Simulation summary

With r2SCAN+D3(BJ), we obtain for Mg substituting for V in V2Cl3Br3 (P-62m) (1 in 6) a length of lattice vector a of 6.318 Å, a lattice constant c of 6.048 Å, an average bond length at the dopant site (6 nearest neighbors) of 2.554 Å and a lattice volume change on a per-atom basis of 1.451 %. Calculations on Cd_Zn in Cu2ZnO4 (I41/amd, No. 141) (1/4 substitution) with DFT-r2SCAN (remark: not the ground state) yield a length of lattice vector a of 5.894 Å, a lattice constant c of 8.367 Å, an average bond length at the dopant site (4 nearest neighbors) of 2.098 Å and a lattice volume change on a per-atom basis of 2.876 %. Calculations on Ag substituting for Sn in Pb3SnSe2Te2 (P4mm) (1 in 4) with r2SCAN+rVV10 yield a length of lattice vector a of 4.397 Å, a lattice constant c of 12.83 Å, an average bond length at the dopant site (6 nearest neighbors) of 3.123 Å and a lattice volume change on a per-atom basis of -1.658 %. Calculations on Sn_As (site 3 of 4) in InAl2As2Sb (P3m1, No. 156) (1/12 substitution) with DFT-r2SCAN yield a length of lattice vector a of 4.201 Å, a lattice constant c of 21.18 Å, an average bond length at the dopant site (4 nearest neighbors) of 2.631 Å and a lattice volume change on a per-atom basis of 1.158 %.